DFT-LDA run on ordered AlP0.2As0.8 (Cm, no. 8), neutral Al vacancy (site 4 of 5), supercell of 30 atoms (remark: doubtful) finished: net spin moment of the cell = 0.998 μB
revPBE run on ScN, (110) film, about 10 Å thick, with Zr for the outermost Sc finished: density of states within about 0.2 eV of the Fermi level = 0.378 states/eV per atom